DFT results

CaMoO₃ [Cmcm, No. 63] by PW91 → DOS within ~0.2 eV of EF 0.448 states/eV per atom